- SrIn2O4 [R-3m], on the lattice of SrBi2O4: rev-vdW-DF2 (remark: doubtful: a control may not isolate what it is meant to, or may not be quite as described) elastic constant C44 28.92 GPa
- Y8Fe2InGa5 [I4/mmm]: r²SCAN formation energy -0.44 eV/atom